{"formula": "Zn2Fe2OTe3", "sg": "No. 17", "case": "neutral missing O atom (v_O), 32-atom cell", "xc": "DFT-PBEsol", "electronic DOS in a window of about ±0.4 eV centered on the Fermi energy [states/eV per atom]": 0.758, "total magnetization of the cell [Bohr magnetons]": 0.004, "largest local magnetic moment (spin contribution) [Bohr magnetons]": 2.593}
{"formula": "Zr4FeCu3", "sg": "P4/mmm", "case": "neutral Cu vacancy (site 1 of 2), 32-atom cell", "xc": "TM", "remark": "doubtful: the cells may be in different spin or electronic states, so their differences needn't come from the stated change", "electronic DOS in a window of about ±0.4 eV centered on the Fermi energy [states/eV per atom]": 1.066, "spin polarization P close to the Fermi level [%]": 2.46, "total magnetization of the cell [Bohr magnetons]": 2.246, "largest local magnetic moment (spin contribution) [Bohr magnetons]": 1.245}
{"formula": "tantalum tungsten molybdenum nitride TaWMo3N5", "sg": "No. 156", "xc": "OFR2", "electronic DOS in a window of about ±0.4 eV centered on the Fermi energy [states/eV per atom]": 0.508}
{"formula": "HfMnIr2 intermetallic", "sg": "No. 225", "xc": "DFT-PBEsol", "remark": "doubtful", "electronic DOS in a window of about ±0.4 eV centered on the Fermi energy [states/eV per atom]": 0.414}